Computed values

crystal	symmetry	system	theory	ionization potential [eV]
ClSbSr₄Te₂	I4/mmm	(100) slab, 9.8 Å thick film	GGA-PBEsol	3.60
Bi₂F₂OS	Pmc2₁	(110) slab, 3.4 Å thick film	HISS+SOC	6.97